Relaxed structures from a DFT study of these cases:
- an N vacancy with added S near the interface of Si3N4 on the polar faces of GaN
- an N vacancy near the interface of Si3N4 on the polar faces of GaN

They can include metastable forms and reference structures, such as a clean host or a free molecule. Learned potentials proposed many of the starting structures, and made any amorphous part.

A periodic cell (Ga75H21N145SSi50, charge +1), relaxed in r2SCAN:
292
Lattice="11.4786 0 0 -0.4415 11.4701 0 -0.2932 -0.2245 23.9293" pbc="T T T"
H 7.236 10.303 0.023
N 10.158 1.231 0.443
N 0.031 6.631 0.548
N 9.182 4.405 0.69
N 1.685 0.434 0.832
N 6.99 1.968 0.788
N 3.836 2.715 0.842
N 0.759 3.567 0.84
N 6.129 4.982 0.768
N 2.166 8.858 0.828
N 10.537 9.636 0.779
N 4.299 11.093 0.784
N 3.056 5.778 0.858
N 8.302 7.356 0.928
N 5.263 8.08 0.89
N 7.414 10.406 1.01
Ga 8.732 2.501 1.253
Ga 10.132 7.843 1.349
Ga 9.23 10.971 1.314
Ga 6.527 0.278 1.446
Ga 0.403 1.678 1.358
Ga 5.691 3.172 1.41
Ga 10.948 4.875 1.423
Ga 4.749 6.265 1.413
Ga 1.785 7.031 1.365
Ga 0.84 10.185 1.38
Ga 3.369 0.903 1.456
Ga 2.583 4.09 1.464
Ga 7.843 5.563 1.462
Ga 3.916 9.338 1.49
Ga 6.996 8.615 1.557
N 0.355 1.745 3.33
N 8.793 2.509 3.265
N 10.967 4.836 3.341
N 1.693 7.092 3.348
N 10.105 7.85 3.309
N 9.219 10.942 3.291
N 6.532 0.203 3.396
N 3.473 0.952 3.402
N 5.655 3.264 3.367
N 2.571 4.006 3.404
N 7.874 5.554 3.381
N 4.815 6.32 3.381
N 3.911 9.368 3.407
N 0.814 10.127 3.354
N 7.001 8.615 3.46
Ga 1.681 0.456 3.978
Ga 10.09 1.243 3.981
Ga 7.012 2 3.958
Ga 3.902 2.738 4.023
Ga 0.804 3.512 3.991
Ga 9.209 4.27 3.978
Ga 6.101 5.033 4.016
Ga 3.026 5.809 3.977
Ga -0.052 6.607 4.011
Ga 8.35 7.339 4.013
Ga 2.123 8.866 4.009
Ga 10.53 9.652 3.966
Ga 7.453 10.432 3.996
Ga 4.344 11.161 4.049
Ga 5.228 8.086 4.052
N 1.69 0.467 5.949
N 10.092 1.234 5.942
N 7.008 1.993 5.929
N 0.812 3.516 5.946
N 9.215 4.279 5.93
N 3.026 5.808 5.942
N 10.527 9.655 5.928
N 7.45 10.421 5.946
N 3.906 2.749 5.973
N 6.116 5.036 5.959
N -0.064 6.589 5.961
N 8.343 7.35 5.958
N 5.227 8.1 5.987
N 2.135 8.88 5.957
N 4.345 11.165 5.993
Ga 6.561 0.215 6.594
Ga 3.449 0.972 6.609
Ga 0.378 1.737 6.609
Ga 8.763 2.497 6.581
Ga 5.675 3.248 6.588
Ga 2.58 4.027 6.59
Ga 10.981 4.79 6.575
Ga 7.884 5.555 6.552
Ga 4.787 6.304 6.592
Ga 1.72 7.091 6.574
Ga 10.104 7.885 6.588
Ga 7.001 8.636 6.564
Ga 3.897 9.378 6.602
Ga 0.816 10.159 6.591
Ga 9.209 10.925 6.585
N 8.76 2.506 8.537
N 5.672 3.242 8.543
N 10.996 4.792 8.533
N 7.881 5.567 8.495
N 4.794 6.294 8.543
N 1.731 7.093 8.52
N 6.993 8.642 8.512
N 3.896 9.366 8.545
N 9.2 10.933 8.54
N 6.551 0.203 8.558
N 3.453 0.976 8.564
N 0.387 1.735 8.582
N 2.582 4.023 8.552
N 10.113 7.914 8.552
N 0.832 10.16 8.559
Ga 9.21 4.304 9.114
Ga 6.129 5.019 9.149
Ga -0.035 6.597 9.092
Ga 8.319 7.361 9.078
Ga 5.234 8.089 9.129
Ga 1.713 0.456 9.249
Ga 10.086 1.235 9.193
Ga 6.997 1.983 9.189
Ga 3.903 2.755 9.21
Ga 0.84 3.515 9.225
Ga 3.022 5.8 9.186
Ga 2.138 8.867 9.194
Ga 10.548 9.732 9.214
Ga 7.446 10.411 9.191
Ga 4.324 11.153 9.168
N 9.211 4.352 11.048
N -0.033 6.632 11.032
N 8.334 7.384 11.012
N 10.069 1.253 11.13
N 6.15 4.989 11.112
N 3.014 5.799 11.137
N 5.244 8.049 11.073
N 4.28 11.105 11.105
N 1.718 0.442 11.226
N 7.002 1.967 11.164
N 3.903 2.761 11.168
N 0.835 3.535 11.232
N 2.147 8.834 11.166
N 10.554 9.797 11.218
N 7.43 10.399 11.162
Ga 10.111 7.934 11.465
Ga 10.974 4.869 11.624
Ga 6.478 0.163 11.735
Ga 8.785 2.567 11.698
Ga 7.883 5.623 11.676
Ga 4.803 6.252 11.701
Ga 6.99 8.601 11.691
Ga 3.935 9.3 11.723
Ga 0.354 1.714 11.834
Ga 5.672 3.214 11.774
Ga 1.703 7.053 11.796
Ga 3.482 0.967 11.86
Ga 2.612 4.047 11.918
Ga 0.921 10.127 11.921
Ga 9.105 11.041 11.946
H 3.635 1.087 13.431
H 0.252 1.522 13.379
N 6.068 -0.016 13.566
N 9 2.958 13.55
N 10.828 5.223 13.586
N 8.139 5.788 13.605
N 4.998 6.094 13.606
N 6.91 8.269 13.593
S 10.121 8.284 13.712
N 4.05 8.704 13.742
N 2.945 4.259 13.802
N 1.519 7.072 13.757
N 9.002 0.018 13.863
N 5.58 3.126 13.878
N 1.541 9.784 13.947
H -0.002 4.511 13.986
H 6.552 3.38 14.098
Si 9.179 4.566 14.087
H 4.29 9.647 14.094
Si 8.22 7.372 14.213
Si 5.429 7.61 14.204
H 0.437 2.659 14.441
Si 4.549 4.633 14.36
Si -0.016 6.707 14.369
Si 2.419 8.349 14.487
Si 5.658 1.324 14.605
Si 8.88 1.637 14.641
Si 7.002 11.17 14.575
N 0.543 3.395 15.148
H 9.843 10.574 15.115
Si 0.944 10.596 15.242
N 7.293 1.37 15.281
Si 2.176 3.888 15.271
N 1.535 0.787 15.538
N 10.686 10.665 15.695
N 9.212 4.344 15.752
N 4.674 0.463 15.917
N 10.109 1.819 15.909
N 3.365 2.735 15.861
N 5.669 7.648 15.911
N 8.425 7.792 15.899
N 6.607 10.171 15.916
N 4.707 4.829 16.09
N -0.368 6.736 16.062
Si 10.6 3.447 16.177
N 2.794 8.043 16.18
Si -0.058 0.867 16.335
Si 3.054 1.173 16.297
H 9.055 5.122 16.378
N 1.947 5.237 16.407
Si 7.007 8.59 16.464
Si 9.794 7.535 16.925
Si 4.364 7.925 16.922
N 1.259 10.007 16.883
Si 5.289 10.863 16.915
Si 4.545 3.34 16.991
H 6.439 2.069 17.078
Si 3.449 5.387 17.208
Si 0.51 5.695 17.214
Si -0.361 10.187 17.358
N 4.238 9.585 17.527
N 11.07 4.169 17.631
Si 2.504 9.168 17.609
N 5.703 2.362 17.728
H 6.812 6.028 17.845
N 2.594 1.347 17.933
N 10.273 8.901 17.931
N -0.138 0.306 18.019
N 9.398 6.4 18.113
N 4.056 6.692 18.112
N 6.853 0.115 18.179
N 3.496 3.998 18.204
N 7.068 8.761 18.167
H 2.115 0.586 18.389
H 8.747 2.109 18.627
N 0.6 6.727 18.615
Si 7.916 5.968 18.816
Si 2.676 2.727 18.947
Si 7.36 10.354 18.893
N 9.632 2.18 19.125
Si 10.052 3.86 19.076
Si 5.907 1.267 19.161
N 2.094 8.845 19.333
Si 10.353 0.672 19.45
N 8.352 4.404 19.351
Si 10.565 6.484 19.405
N 8.976 10.657 19.502
Si 6.496 8.115 19.738
Si 10.092 9.278 19.662
Si 4.277 6.263 19.84
N 4.972 -0.079 19.954
N 1.302 3.018 19.971
Si 1.606 7.259 19.962
N 3.822 2.285 20.118
N 10.927 4.949 20.091
N 5.428 4.888 20.17
N 2.566 5.851 20.285
N 7.495 6.85 20.258
N 9.893 7.754 20.327
N 4.888 7.913 20.282
N 6.637 9.746 20.33
N 6.399 2.456 20.383
N 2.138 0.311 20.508
Si 7.115 4.015 20.455
Si 1.129 4.64 20.631
N -0.035 9.882 20.585
Si 1.715 10.057 20.591
Si 3.774 0.728 20.804
Si 4.895 3.356 20.765
Si 4.775 9.729 20.814
N 10.987 0.926 21.142
Si 1.129 1.59 21.064
H -0.395 10.696 21.105
Si 8.688 7.361 21.488
H 0.157 8.224 21.53
N 0.7 7.363 21.569
N 3.131 9.87 21.68
Si 7.255 10.091 21.93
N 8.359 0.281 22.146
N 7.361 4.294 22.184
N 0.774 4.825 22.333
N 8.206 8.743 22.323
N 4.511 3.632 22.418
N 9.546 6.019 22.368
N 5.522 10.141 22.411
H 7.556 0.826 22.486
N 4.072 0.933 22.476
Si 9.796 1.254 22.516
N 1.672 2.296 22.542
N 10.118 3.028 22.521
H 5.493 6.115 22.563
Si -0.163 6.232 22.666
Si 8.967 4.389 22.847
Si 5.782 4.719 22.951
Si 4.046 10.824 22.97
Si 3.425 2.401 23.054
Si 0.377 3.346 23.052
H 1.933 8.63 23.735
H 10.171 9.395 23.688
H 7.953 7.283 23.847
H 5.008 7.909 23.799

A periodic cell (Ga75H21N145SSi50, net moment 1 μB), relaxed in r2SCAN:
292
Lattice="11.4786 0 0 -0.4415 11.4701 0 -0.2932 -0.2245 23.9293" pbc="T T T"
H 7.236 10.304 0.02
N 10.161 1.229 0.436
N 0.033 6.63 0.542
N 9.182 4.404 0.683
N 1.688 0.433 0.827
N 6.991 1.967 0.781
N 3.837 2.715 0.838
N 0.76 3.566 0.837
N 6.131 4.981 0.761
N 3.059 5.777 0.849
N 2.169 8.857 0.82
N 10.54 9.635 0.772
N 4.3 11.094 0.783
N 8.304 7.356 0.921
N 5.265 8.079 0.883
N 7.416 10.406 1.007
Ga 8.734 2.499 1.25
Ga 10.135 7.842 1.344
Ga 9.233 10.972 1.31
Ga 6.529 0.279 1.445
Ga 0.404 1.676 1.354
Ga 5.692 3.171 1.406
Ga 10.948 4.875 1.419
Ga 4.751 6.264 1.408
Ga 1.788 7.031 1.358
Ga 0.843 10.184 1.376
Ga 3.37 0.903 1.455
Ga 2.583 4.09 1.461
Ga 7.845 5.562 1.457
Ga 3.918 9.338 1.486
Ga 6.997 8.615 1.552
N 0.359 1.746 3.326
N 8.796 2.51 3.26
N 10.97 4.836 3.336
N 1.698 7.093 3.341
N 10.109 7.851 3.303
N 0.819 10.127 3.349
N 9.223 10.943 3.286
N 6.535 0.204 3.393
N 3.477 0.953 3.399
N 5.657 3.264 3.362
N 2.574 4.007 3.4
N 7.877 5.554 3.374
N 4.818 6.321 3.376
N 3.914 9.369 3.402
N 7.003 8.617 3.455
Ga 1.685 0.456 3.976
Ga 10.094 1.244 3.977
Ga 7.016 2.002 3.956
Ga 3.905 2.739 4.022
Ga 0.807 3.513 3.989
Ga 9.213 4.271 3.974
Ga 6.105 5.034 4.013
Ga 3.029 5.81 3.976
Ga -0.047 6.606 4.005
Ga 8.354 7.34 4.007
Ga 5.231 8.087 4.049
Ga 2.127 8.866 4.006
Ga 10.534 9.652 3.964
Ga 7.458 10.433 3.993
Ga 4.347 11.162 4.048
N 1.698 0.47 5.946
N 10.099 1.237 5.94
N 7.013 1.996 5.926
N 0.819 3.516 5.945
N 9.221 4.281 5.926
N 3.032 5.81 5.94
N 10.537 9.656 5.927
N 7.456 10.422 5.944
N 3.911 2.751 5.973
N 6.121 5.039 5.957
N -0.055 6.587 5.954
N 8.347 7.35 5.95
N 5.231 8.102 5.983
N 2.142 8.881 5.954
N 4.349 11.167 5.993
Ga 6.566 0.218 6.59
Ga 3.454 0.975 6.612
Ga 0.387 1.738 6.609
Ga 8.769 2.501 6.576
Ga 5.681 3.251 6.588
Ga 2.585 4.03 6.591
Ga 10.987 4.791 6.574
Ga 7.891 5.557 6.551
Ga 4.792 6.307 6.591
Ga 1.725 7.093 6.574
Ga 10.111 7.882 6.579
Ga 7.007 8.635 6.558
Ga 3.902 9.38 6.603
Ga 0.826 10.163 6.591
Ga 9.217 10.926 6.581
N 8.765 2.512 8.534
N 5.677 3.248 8.545
N 11.003 4.793 8.533
N 7.888 5.57 8.495
N 4.8 6.3 8.543
N 1.739 7.099 8.522
N 10.12 7.908 8.541
N 6.998 8.641 8.507
N 3.903 9.37 8.549
N 9.212 10.935 8.539
N 6.557 0.207 8.557
N 3.461 0.982 8.573
N 0.4 1.736 8.587
N 2.589 4.028 8.555
N 0.85 10.17 8.56
Ga 9.217 4.308 9.116
Ga 6.136 5.027 9.148
Ga -0.026 6.598 9.091
Ga 8.327 7.364 9.075
Ga 5.24 8.094 9.132
Ga 10.096 1.245 9.179
Ga 7.004 1.988 9.187
Ga 3.91 2.762 9.211
Ga 0.846 3.518 9.229
Ga 3.028 5.807 9.188
Ga 2.144 8.871 9.206
Ga 10.567 9.721 9.194
Ga 7.452 10.409 9.171
Ga 4.332 11.155 9.166
Ga 1.723 0.461 9.269
N -0.021 6.631 11.033
N 8.342 7.388 11.011
N 10.078 1.266 11.125
N 9.217 4.355 11.054
N 6.158 5.001 11.11
N 3.022 5.805 11.141
N 5.253 8.056 11.078
N 4.293 11.108 11.112
N 7.009 1.97 11.166
N 3.915 2.773 11.177
N 0.842 3.538 11.237
N 2.157 8.841 11.179
N 10.589 9.787 11.198
N 7.444 10.398 11.151
N 1.745 0.455 11.276
Ga 10.123 7.931 11.464
Ga 10.982 4.874 11.629
Ga 6.497 0.16 11.719
Ga 8.787 2.574 11.7
Ga 7.889 5.631 11.678
Ga 4.809 6.26 11.702
Ga 6.999 8.601 11.697
Ga 3.942 9.3 11.738
Ga 3.522 0.985 11.846
Ga 5.688 3.234 11.779
Ga 1.71 7.059 11.805
Ga 9.151 11.013 11.823
Ga 0.361 1.725 11.851
Ga 2.614 4.058 11.921
Ga 0.94 10.13 11.975
H 0.206 1.558 13.391
N 6.098 -0.047 13.546
H 3.923 1.177 13.479
N 8.96 2.972 13.561
N 10.822 5.23 13.589
N 8.133 5.801 13.61
N 4.991 6.103 13.61
N 6.907 8.276 13.601
S 10.115 8.298 13.708
N 2.94 4.257 13.805
N 1.516 7.08 13.765
N 4.046 8.707 13.758
N 5.573 3.155 13.853
N 9.003 0.025 13.963
H -0.01 4.518 14.001
N 1.541 9.794 13.981
H 6.54 3.379 14.111
Si 9.174 4.583 14.09
H 4.284 9.648 14.115
Si 8.222 7.385 14.218
Si 5.426 7.616 14.211
Si 4.547 4.638 14.354
Si -0.023 6.719 14.371
Si 5.508 1.3 14.521
H 0.426 2.655 14.451
Si 2.41 8.36 14.507
H 9.312 11.006 14.495
Si 6.942 11.195 14.64
Si 8.802 1.725 14.721
N 0.532 3.405 15.144
N 7.204 1.393 15.259
Si 2.17 3.879 15.272
Si 0.879 10.594 15.27
N 1.498 0.803 15.514
N 10.654 10.64 15.703
N 9.213 4.35 15.755
N 4.625 0.419 15.906
N 10.072 1.836 15.928
N 3.36 2.712 15.851
N 5.666 7.645 15.919
N 8.422 7.794 15.906
N 6.582 10.168 15.94
N 4.703 4.813 16.087
N -0.368 6.741 16.065
Si 10.604 3.449 16.186
N 2.791 8.035 16.195
Si -0.128 0.799 16.301
Si 3.004 1.153 16.291
H 9.051 5.125 16.383
N 1.946 5.23 16.41
Si 7.004 8.584 16.475
Si 9.799 7.553 16.931
Si 4.358 7.915 16.932
N 1.278 10.026 16.916
Si 5.254 10.855 16.93
H 6.4 2.025 17.05
Si 4.533 3.318 16.98
Si 3.451 5.373 17.209
Si 0.51 5.698 17.215
Si -0.374 10.192 17.32
N 11.069 4.174 17.637
Si 2.5 9.164 17.625
N 4.239 9.565 17.555
N 5.684 2.332 17.716
H 6.813 6.03 17.845
N 2.575 1.337 17.936
N 10.295 8.896 17.946
N -0.16 0.308 18.021
N 9.399 6.405 18.112
N 4.059 6.676 18.115
N 6.847 0.106 18.181
N 3.493 3.981 18.198
N 7.071 8.753 18.175
H 2.03 0.598 18.355
N 0.605 6.72 18.62
H 8.724 2.118 18.671
Si 7.919 5.971 18.814
Si 2.666 2.714 18.943
Si 7.36 10.348 18.897
N 9.623 2.182 19.142
Si 10.05 3.859 19.079
Si 5.903 1.26 19.158
N 8.348 4.405 19.346
Si 10.35 0.668 19.441
Si 10.565 6.487 19.404
N 2.098 8.833 19.351
N 8.971 10.65 19.513
Si 6.494 8.11 19.743
Si 10.101 9.278 19.659
Si 4.275 6.257 19.841
N 4.968 -0.082 19.956
N 1.294 3.013 19.97
Si 1.607 7.252 19.969
N 3.812 2.283 20.119
N 10.922 4.95 20.093
N 5.426 4.884 20.167
N 2.567 5.841 20.289
N 7.495 6.846 20.26
N 9.894 7.754 20.33
N 4.887 7.905 20.288
N 6.63 9.741 20.332
N 6.394 2.455 20.372
Si 7.111 4.015 20.448
N 2.135 0.306 20.514
Si 1.124 4.634 20.629
N -0.036 9.876 20.605
Si 1.711 10.052 20.598
Si 3.769 0.726 20.802
Si 4.89 3.352 20.759
Si 4.772 9.726 20.816
N 10.984 0.92 21.143
Si 1.123 1.584 21.062
H -0.396 10.691 21.119
Si 8.69 7.359 21.487
H 0.164 8.222 21.532
N 0.702 7.356 21.571
N 3.13 9.866 21.686
Si 7.253 10.089 21.929
N 8.356 0.279 22.147
N 7.36 4.289 22.177
N 0.772 4.821 22.331
N 8.2 8.739 22.323
N 4.511 3.629 22.413
N 9.544 6.016 22.367
N 5.521 10.139 22.412
H 7.558 0.819 22.506
N 4.073 0.932 22.474
Si 9.799 1.25 22.511
N 1.671 2.294 22.538
N 10.118 3.026 22.517
H 5.493 6.11 22.555
Si -0.164 6.229 22.663
Si 8.967 4.386 22.842
Si 5.783 4.715 22.946
Si 0.375 3.343 23.049
Si 4.045 10.823 22.969
Si 3.424 2.399 23.05
H 1.936 8.631 23.728
H 10.177 9.396 23.68
H 7.953 7.286 23.841
H 5.009 7.909 23.792

A periodic cell (Ga75H21N145SSi50, charge +1), relaxed in r2SCAN:
292
Lattice="11.4786 0 0 -0.4415 11.4701 0 -0.2932 -0.2245 23.9293" pbc="T T T"
H 7.236 10.306 0.026
N 10.158 1.232 0.445
N 0.032 6.631 0.549
N 9.183 4.405 0.69
N 1.686 0.435 0.838
N 6.991 1.97 0.793
N 3.837 2.716 0.842
N 0.76 3.567 0.842
N 6.13 4.983 0.766
N 2.168 8.859 0.827
N 10.538 9.638 0.78
N 4.301 11.095 0.787
N 3.057 5.779 0.861
N 8.303 7.358 0.928
N 5.265 8.082 0.89
N 7.416 10.408 1.013
Ga 8.735 2.502 1.25
Ga 10.133 7.843 1.346
Ga 9.232 10.974 1.313
Ga 6.528 0.279 1.445
Ga 0.403 1.68 1.357
Ga 5.691 3.174 1.407
Ga 10.95 4.877 1.421
Ga 4.751 6.266 1.409
Ga 1.786 7.033 1.362
Ga 0.842 10.185 1.379
Ga 3.371 0.905 1.455
Ga 2.583 4.09 1.462
Ga 7.844 5.563 1.459
Ga 3.918 9.34 1.488
Ga 6.997 8.617 1.556
N 0.357 1.747 3.332
N 8.796 2.511 3.266
N 10.969 4.838 3.34
N 1.695 7.094 3.348
N 10.107 7.852 3.309
N 9.222 10.944 3.293
N 6.534 0.204 3.398
N 3.476 0.954 3.403
N 5.656 3.266 3.367
N 2.573 4.008 3.405
N 7.876 5.555 3.379
N 4.817 6.322 3.38
N 3.913 9.37 3.407
N 0.817 10.129 3.356
N 7.003 8.617 3.461
Ga 1.684 0.458 3.975
Ga 10.093 1.245 3.98
Ga 7.014 2.003 3.953
Ga 3.904 2.74 4.022
Ga 0.806 3.514 3.989
Ga 9.212 4.273 3.974
Ga 6.103 5.035 4.013
Ga 3.028 5.811 3.974
Ga -0.049 6.608 4.008
Ga 8.353 7.341 4.009
Ga 5.23 8.088 4.049
Ga 2.126 8.867 4.008
Ga 10.533 9.653 3.965
Ga 7.456 10.434 3.993
Ga 4.346 11.163 4.048
N 1.694 0.47 5.949
N 10.097 1.237 5.945
N 7.011 1.996 5.928
N 0.815 3.518 5.947
N 9.219 4.283 5.928
N 3.029 5.811 5.941
N 10.533 9.657 5.93
N 7.453 10.424 5.947
N 3.908 2.751 5.974
N 6.118 5.04 5.958
N -0.06 6.59 5.96
N 8.346 7.352 5.955
N 5.229 8.102 5.986
N 2.139 8.882 5.958
N 4.347 11.168 5.995
Ga 7.887 5.558 6.549
Ga 6.563 0.219 6.588
Ga 3.452 0.975 6.609
Ga 0.385 1.739 6.608
Ga 8.766 2.502 6.575
Ga 5.678 3.251 6.585
Ga 2.582 4.03 6.588
Ga 10.985 4.792 6.573
Ga 4.789 6.307 6.589
Ga 1.723 7.094 6.573
Ga 10.108 7.886 6.582
Ga 7.004 8.636 6.557
Ga 3.9 9.38 6.601
Ga 0.822 10.163 6.59
Ga 9.213 10.927 6.581
N 8.763 2.512 8.533
N 5.675 3.246 8.542
N 11.001 4.793 8.532
N 7.885 5.571 8.493
N 4.797 6.297 8.542
N 1.735 7.098 8.521
N 10.117 7.913 8.548
N 6.995 8.641 8.507
N 3.9 9.368 8.546
N 9.207 10.934 8.542
N 6.553 0.207 8.556
N 3.456 0.98 8.569
N 0.397 1.736 8.587
N 2.586 4.027 8.552
N 0.842 10.166 8.561
Ga 9.214 4.31 9.113
Ga 6.133 5.024 9.146
Ga -0.029 6.598 9.091
Ga 8.323 7.364 9.075
Ga 5.236 8.091 9.128
Ga 10.092 1.246 9.176
Ga 7 1.989 9.182
Ga 3.906 2.76 9.207
Ga 0.845 3.519 9.226
Ga 3.025 5.805 9.186
Ga 2.142 8.87 9.201
Ga 10.562 9.725 9.199
Ga 7.446 10.409 9.169
Ga 4.326 11.154 9.164
Ga 1.72 0.458 9.264
N 9.215 4.356 11.049
N -0.027 6.634 11.03
N 8.339 7.389 11.008
N 10.072 1.265 11.121
N 6.154 4.996 11.108
N 3.018 5.804 11.137
N 5.248 8.054 11.072
N 7.435 10.397 11.15
N 4.287 11.106 11.106
N 7.005 1.97 11.159
N 3.907 2.768 11.167
N 0.838 3.537 11.233
N 2.151 8.84 11.172
N 10.575 9.792 11.207
N 1.733 0.446 11.256
Ga 10.116 7.928 11.475
Ga 10.979 4.874 11.629
Ga 6.485 0.164 11.717
Ga 8.783 2.577 11.694
Ga 7.886 5.63 11.678
Ga 4.805 6.257 11.702
Ga 6.993 8.597 11.695
Ga 3.938 9.299 11.733
Ga 0.36 1.722 11.845
Ga 5.678 3.225 11.773
Ga 1.707 7.058 11.803
Ga 9.134 11.02 11.819
Ga 3.505 0.979 11.855
Ga 2.614 4.055 11.92
Ga 0.941 10.127 11.97
H 3.794 1.129 13.444
H 0.215 1.522 13.381
N 6.103 -0.019 13.548
N 8.967 2.971 13.55
N 10.824 5.23 13.585
N 8.134 5.8 13.605
N 4.997 6.101 13.606
N 6.908 8.278 13.595
S 10.115 8.298 13.711
N 4.046 8.711 13.745
N 2.943 4.26 13.8
N 1.516 7.082 13.758
N 9.023 0.009 13.927
N 5.575 3.137 13.86
H -0.009 4.516 13.999
N 1.531 9.798 13.961
H 6.545 3.377 14.098
Si 9.178 4.582 14.088
H 4.283 9.649 14.11
Si 8.221 7.383 14.219
Si 5.426 7.617 14.208
Si 4.546 4.639 14.358
Si -0.02 6.717 14.371
H 0.437 2.651 14.455
Si 2.409 8.364 14.498
H 9.328 10.996 14.477
Si 5.577 1.318 14.565
Si 6.96 11.181 14.626
Si 8.832 1.722 14.707
N 0.537 3.409 15.137
N 7.248 1.382 15.266
Si 2.174 3.884 15.271
Si 0.88 10.598 15.262
N 1.508 0.804 15.511
N 9.217 4.346 15.75
N 10.656 10.646 15.694
N 3.365 2.722 15.849
N 4.649 0.441 15.902
N 10.089 1.835 15.915
N 5.667 7.65 15.913
N 8.421 7.789 15.904
N 6.595 10.169 15.933
N 4.706 4.819 16.088
N -0.368 6.74 16.062
Si 10.611 3.451 16.185
N 2.793 8.042 16.183
Si -0.115 0.8 16.303
Si 3.013 1.162 16.286
H 9.046 5.117 16.382
N 1.948 5.235 16.405
Si 7.007 8.583 16.476
Si 9.799 7.551 16.931
Si 4.358 7.921 16.926
N 1.277 10.022 16.902
Si 5.267 10.86 16.93
Si 4.536 3.326 16.985
H 6.422 2.05 17.074
Si 3.45 5.38 17.209
Si 0.513 5.7 17.215
Si -0.375 10.19 17.312
N 4.24 9.574 17.542
N 11.074 4.173 17.636
Si 2.501 9.169 17.62
N 5.69 2.345 17.724
H 6.815 6.03 17.847
N 2.584 1.339 17.931
N 10.293 8.896 17.941
N -0.154 0.306 18.019
N 9.401 6.403 18.111
N 4.058 6.684 18.112
N 6.848 0.11 18.182
N 3.492 3.987 18.199
N 7.07 8.757 18.174
H 2.045 0.597 18.351
N 0.607 6.724 18.618
H 8.715 2.121 18.701
Si 7.921 5.971 18.816
Si 2.67 2.716 18.943
Si 7.362 10.352 18.898
N 9.63 2.184 19.139
Si 10.054 3.86 19.08
Si 5.9 1.263 19.164
N 2.101 8.839 19.346
Si 10.355 0.668 19.44
N 8.353 4.406 19.352
Si 10.567 6.488 19.404
N 8.974 10.652 19.511
Si 6.496 8.112 19.744
Si 10.104 9.279 19.656
Si 4.277 6.26 19.841
N 4.971 -0.084 19.96
N 1.302 3.014 19.975
Si 1.609 7.256 19.967
N 3.823 2.28 20.114
N 10.928 4.952 20.094
N 5.428 4.886 20.169
N 2.568 5.846 20.289
N 7.497 6.848 20.261
N 9.896 7.755 20.329
N 4.888 7.909 20.286
N 6.635 9.743 20.334
N 6.4 2.456 20.38
N 2.137 0.309 20.513
Si 7.114 4.017 20.453
Si 1.129 4.637 20.631
N -0.034 9.877 20.601
Si 1.713 10.055 20.596
Si 3.771 0.726 20.804
Si 4.894 3.354 20.762
Si 4.774 9.726 20.819
N 10.986 0.921 21.147
Si 1.126 1.585 21.066
H -0.395 10.69 21.119
Si 8.692 7.362 21.487
H 0.163 8.224 21.533
N 0.703 7.36 21.574
N 3.131 9.868 21.688
Si 7.256 10.088 21.932
N 8.359 0.28 22.15
N 7.361 4.293 22.184
N 0.775 4.823 22.335
N 8.203 8.74 22.329
N 4.511 3.631 22.416
N 9.547 6.018 22.371
N 5.524 10.139 22.416
H 7.556 0.824 22.491
N 4.074 0.934 22.478
Si 9.798 1.253 22.51
N 1.672 2.294 22.544
N 10.118 3.028 22.523
H 5.491 6.115 22.562
Si -0.163 6.231 22.664
Si 8.967 4.389 22.845
Si 5.782 4.719 22.947
Si 4.047 10.824 22.97
Si 3.425 2.401 23.053
Si 0.377 3.345 23.051
H 1.934 8.632 23.735
H 10.173 9.397 23.688
H 7.954 7.288 23.847
H 5.011 7.913 23.8
